DFT results

formula  system  theory  remark  result
adsorbate-free Al(111) surface  ordered monolayer of the sulfonic acid C18H38O3S (R-SO3H → RSO3* + ½ H2, R = octadecyl), surface density 3.63 molecules per nm², 1 in each cell  r2SCAN+rVV10 on rev-vdW-DF2 geometries  this kind of calculation missed its lab check; such changes were mostly too negative; a thicker slab binds a little more weakly  work function shift ΔΦ on coating -0.35 eV
unpassivated (110) face of rutile-structured GeO2  ordered monolayer of the phosphonic acid C12H27O3P (R-PO(OH)2 → RPO3H* + H*, R = dodecyl, H* on a surface anion), surface density 2.8 molecules per nm², 1 in each cell  rev-vdW-DF2  this kind of calculation missed its lab check; sensitive to the slab's thickness; such changes were mostly too negative  ΔΦ (vacuum level shift, no band bending) -2.38 eV
uncoated RuAl(110) substrate  ordered monolayer of the thiol C12H26S (R-SH → RS* + ½ H2, R = dodecyl), surface density 3.99 molecules per nm², 1 in each cell  rev-vdW-DF2  this kind of calculation missed its lab check; r2SCAN+rVV10's magnetism here may be an artefact; such changes were mostly too negative  work function shift ΔΦ on coating -1.25 eV
adsorbate-free Ag(111) surface  ordered monolayer of the amine C10H6F17N (R-NH2 → RNH2*, R = 1H,1H,2H,2H-perfluorodecyl), surface density 3.47 molecules per nm², 1 in each cell  optB88-vdW on rev-vdW-DF2 geometries  this kind of calculation missed its lab check; such changes were mostly too negative; noisy by about 0.05 eV  work function shift ΔΦ on coating -1.19 eV
bare Rh(111)  ordered monolayer of the amine C12H27N (R-NH2 → RNH2*, R = dodecyl), 4.02 molecules per nm², 1 per cell  rev-vdW-DF2  this kind of calculation missed its lab check; such changes were mostly too negative  work function shift ΔΦ on coating -2.87 eV
adsorbate-free Au(111) surface  ordered monolayer of the alcohol C18H38O (R-OH → RO* + ½ H2, R = octadecyl), surface density 4.58 molecules per nm², 1 in each cell  optB88-vdW on rev-vdW-DF2 geometries  this kind of calculation missed its lab check; such changes were mostly too negative; noisy by about 0.05 eV; without the herringbone reconstruction  work function shift ΔΦ on coating -0.94 eV
uncoated TiN(100) substrate  ordered monolayer of the phosphonic acid C11H25O4P (R-PO(OH)2 → RPO3H* + ½ H2, R = 11-hydroxyundecyl), surface density 3.74 molecules per nm², 1 in each cell  rev-vdW-DF2  this kind of calculation missed its lab check; such changes were mostly too negative  work function shift ΔΦ on coating 1.04 eV
adsorbate-free Ni(111) surface  ordered monolayer of the phosphonic acid C6H7O3P (R-PO(OH)2 → RPO3H* + ½ H2, R = phenyl), surface density 3.21 molecules per nm², 1 in each cell  r2SCAN+rVV10 on rev-vdW-DF2 geometries  this kind of calculation missed its lab check; such changes were mostly too negative  work function shift ΔΦ on coating -1.58 eV
bare NiAl(110)  ordered monolayer of the phosphonic acid C12H27O3P (R-PO(OH)2 → RPO3H* + ½ H2, R = dodecyl), 3.46 molecules per nm², 2 per cell  rev-vdW-DF2  this kind of calculation missed its lab check; such changes were mostly too negative  work function shift ΔΦ on coating -1.70 eV
adsorbate-free W(110) surface  ordered monolayer of the carboxylic acid C11H5F17O2 (R-COOH → RCOO* + ½ H2, R = 1H,1H,2H,2H-perfluorodecyl), surface density 2.83 molecules per nm², 1 in each cell  rev-vdW-DF2  this kind of calculation missed its lab check; such changes were mostly too negative; a carboxylate has bent over, and binds through its carbon too  work function shift ΔΦ on coating 0.53 eV
adsorbate-free Pt(111) surface  ordered monolayer of the phosphonic acid C18H39O3P (R-PO(OH)2 → RPO3* + H2, R = octadecyl), surface density 5 molecules per nm², 1 in each cell  BEEF-vdW on rev-vdW-DF2 geometries  this kind of calculation missed its lab check; such changes were mostly too negative  work function shift ΔΦ on coating -1.53 eV
adsorbate-free Ru(0001) surface  ordered monolayer of the carboxylic acid C8H8O2 (R-COOH → RCOO* + ½ H2, R = benzyl), surface density 3.17 molecules per nm², 1 in each cell  optB88-vdW on rev-vdW-DF2 geometries  this kind of calculation missed its lab check; such changes were mostly too negative; noisy by about 0.05 eV  work function shift ΔΦ on coating -1.27 eV